Within DFT (r2SCAN), V_OH defect (one H inside an O vacancy) in a-In-Ga-Zn-O with In:Ga:Zn = 2:1:2 (H bound to a pair of Zn atoms at distances of 1.67 and 1.71 Å, q = +1, no O closer to H than the one at 2.78 Å) (remark: a learned potential made the glass; this method's wavenumbers just missed their lab check) is found to have a highest harmonic wavenumber of H of 1444 cm-1 and a Bader charge of H of -0.44 e.

The etch step (*O)Si(OH)3 + H3PO4(g) → *OH + Si(OH)3(OPO(OH)2)(g) (H3PO4 breaking the last Si-O back bond; once the site has reacted with 2 H2O) on SiO2(101) surface in the α-cristobalite phase with a silanol number of 4.9 OH/nm² (single silanols) (1.63 nm² slab model) was studied in transition-state theory on r2SCAN+rVV10 (remark: this method missed its lab check on barriers), where its log10 of the rate of crossing the barrier in s⁻¹ (from the gas at 1 Torr, per free site, 250 °C) equals -6.1, its log10 of the rate of crossing the barrier in s⁻¹ (from the gas at 1 Torr, per free site, 600 °C) equals -4.0, its log10 of the rate constant of crossing the barrier in s⁻¹ (from the adsorbed state, 25 °C) equals -19.2, its log10 of the rate constant of crossing the barrier in s⁻¹ (from the adsorbed state, 250 °C) equals -5.8 and its log10 of the rate constant of crossing the barrier in s⁻¹ (from the adsorbed state, 600 °C) equals 1.4.